When CsCuWS4 (space group P21/m) is calculated with r2SCAN+rVV10, the mean Bader atomic volume of cesium is 36.4 Å³, the mean Bader atomic volume of copper is 13.3 Å³, the mean Bader atomic volume of tungsten is 14.8 Å³ and the mean Bader atomic volume of sulfur is 30.9 Å³.

We ran r2SCAN+rVV10 on KLi2VS4 (space group Ama2) and found that its mean Bader atomic volume of potassium is 24.0 Å³, its mean Bader atomic volume of lithium is 3.5 Å³, its mean Bader atomic volume of vanadium is 9.6 Å³ and its mean Bader atomic volume of sulfur is 37.7 Å³.

When ScTi3 intermetallic (space group Pmm2) is calculated with DFT (r2SCAN), the mean Bader atomic volume of scandium is 13.4 Å³ and the mean Bader atomic volume of titanium is 20.7 Å³.

When LiGaUBr6 (space group P-31c) is calculated with r2SCAN+U, the mean Bader atomic volume of lithium is 4.0 Å³, the mean Bader atomic volume of gallium is 24.8 Å³, the mean Bader atomic volume of uranium is 20.2 Å³ and the mean Bader atomic volume of bromine is 40.4 Å³.

When Hf3Si2 (space group P4/mbm) is calculated with DFT (r2SCAN), the mean Bader atomic volume of hafnium is 15.9 Å³ and the mean Bader atomic volume of silicon is 20.9 Å³.

We ran DFT (r2SCAN) on Ti4Mn2In5 intermetallic (space group P2/m) and found that its mean Bader atomic volume of titanium is 12.6 Å³, its mean Bader atomic volume of manganese is 17.5 Å³ and its mean Bader atomic volume of indium is 24.6 Å³.

When CuSbSe (space group P213) is calculated with DFT (r2SCAN), the mean Bader atomic volume of copper is 13.5 Å³, the mean Bader atomic volume of antimony is 24.7 Å³ and the mean Bader atomic volume of selenium is 24.4 Å³.

When ZrMn6Sn6 intermetallic (space group P6/mmm) is calculated with DFT (r2SCAN), the mean Bader atomic volume of zirconium is 17.2 Å³, the mean Bader atomic volume of manganese is 13.8 Å³ and the mean Bader atomic volume of tin is 24.2 Å³.

We ran DFT (r2SCAN) on Zr2FeIr intermetallic (space group P4/mmm) and found that its mean Bader atomic volume of zirconium is 13.6 Å³, its mean Bader atomic volume of iron is 17.9 Å³ and its mean Bader atomic volume of iridium is 23.4 Å³.

When WNi3Pt4 intermetallic (space group I4/mmm) is calculated with DFT (r2SCAN), the mean Bader atomic volume of tungsten is 12.4 Å³, the mean Bader atomic volume of nickel is 10.4 Å³ and the mean Bader atomic volume of platinum is 16.4 Å³.

When MoMnP (space group P-62m) is calculated with DFT (r2SCAN), the mean Bader atomic volume of molybdenum is 13.8 Å³, the mean Bader atomic volume of manganese is 9.8 Å³ and the mean Bader atomic volume of phosphorus is 14.7 Å³.

We ran DFT (r2SCAN) on La2Rh5Zn12 (space group R-3m) and found that its mean Bader atomic volume of lanthanum is 22.0 Å³, its mean Bader atomic volume of rhodium is 17.3 Å³ and its mean Bader atomic volume of zinc is 14.9 Å³.

When lanthanum rhodium platinum silicide (La2Rh2PtSi3) (space group Amm2) is calculated with DFT (r2SCAN), the mean Bader atomic volume of lanthanum is 20.4 Å³, the mean Bader atomic volume of rhodium is 19.3 Å³, the mean Bader atomic volume of platinum is 25.8 Å³ and the mean Bader atomic volume of silicon is 15.8 Å³.

We ran DFT (r2SCAN) on sodium copper phosphide (Na2CuP) (space group Cmcm) and found that its mean Bader atomic volume of sodium is 9.9 Å³, its mean Bader atomic volume of copper is 21.7 Å³ and its mean Bader atomic volume of phosphorus is 36.0 Å³.

When C2H10F4MoN2O2 (space group P-1) is calculated with r2SCAN+U+rVV10, the mean Bader atomic volume of nitrogen is 12.2 Å³, the mean Bader atomic volume of hydrogen is 3.7 Å³, the mean Bader atomic volume of molybdenum is 8.8 Å³, the mean Bader atomic volume of carbon is 7.7 Å³, the mean Bader atomic volume of oxygen is 17.8 Å³ and the mean Bader atomic volume of fluorine is 15.1 Å³.

When ordered K0.4Na0.6H (space group C2/m) is calculated with DFT (r2SCAN), the mean Bader atomic volume of potassium is 22.7 Å³, the mean Bader atomic volume of sodium is 10.5 Å³ and the mean Bader atomic volume of hydrogen is 19.2 Å³.